r²SCAN+rVV10 predicts that a free-standing (001) slab of polar orthorhombic (Pca21) Hf0.5Zr0.5O2 with 3 cation layers (polar c axis, alternating Hf/Zr planes, 1 × (F⁻ added to the positive face, O → F on the negative face) per 26 Å² surface cell) (remark: not checked against measurements) has a mean bond length of O bound to 4 cations (at the polarization's positive face) of 2.20 Å and a mean Bader charge of O bound to 4 cations (at the polarization's positive face) of -1.35 e.